Computed values

[DFT (PBEsol)] alpha-cristobalite SiO2 (101) surface carrying 4.9 × 10¹⁴ single silanols/cm², band of the O-H stretch of weakly hydrogen-bonded OH bonded to Si (one mode per cell) at the reacting site after the step Zn-O-H* + Hf(NMe2)4 → Zn-O-Hf(NMe2)3* + HNMe2 (earlier: ZnMe2 binds at O-H and loses Me as CH4, then H2O replaces the grafted group's Me with OH, releasing CH4), supercell cross-section 1.6 nm² (remark: not checked against measurements; the product may have lower forms; rough, from few k-points): IR intensity per cell summed over both in-plane directions = 830 km/mol